Q: What does rev-vdW-DF2 give for atomic Ir adsorbed on Ir(111) precovered with 3.9 CO per nm² (slab cell with a surface area of 1.03 nm²)?
A: The shortest iridium-iridium bond from adsorbate to surface is 2.48 angstrom.